| Formula | Functional | Remark | Result |
|---|---|---|---|
| Ta(110)/MgO(110) (rock salt structure) | r2SCAN+rVV10 | - | interface spacing 2.16 angstrom |
| MAX-phase Ti2AlN(10-10) grown on rhombohedral SrNiF6(11-20) | r2SCAN+rVV10 | - | shortest interfacial contact distance 1.79 angstrom; interface dipole potential -3.42 eV |
| hexagonal SrPd5(11-21) grown on hexagonal AlN(10-10) | r2SCAN+rVV10 | this method failed a lab check: work of separation | work of separation W_sep 2.36 J/m^2 |
| c-BN(110) grown on monolayer HfS2 | r2SCAN+rVV10 | an idealized interface; this method failed its lab check | relaxed-ion interfacial 1/C 10.7 m²/F; interface contribution to EOT (relaxed ions) 3.7 angstrom |